Computed values

Experiment gives unstrained MnB2 (AlB2 type, P6/mmm) a saturation moment per atom of 0.0833 μB (bulk magnetic measurements).
Task: estimate the AM05 result for MnB2 (space group P63/mmc) (fixed WB2 cell).
Answer: magnetic moment per atom 0.66 μ_B/atom

Q: What does WC give for Sc2TiInO (space group P4/mmm)?
A: The magnetic moment per atom is 0.10 μ_B/atom.